First-principles data

Compound, Space group, Functional, Lowest direct exciton binding energy [eV], Photon energy of the first optically allowed exciton resonance [eV], n_BSE(589 nm)
Ca4N2ClI, "P-6m2, No. 187", G0W0+BSE, 0.673, 3.300, 2.319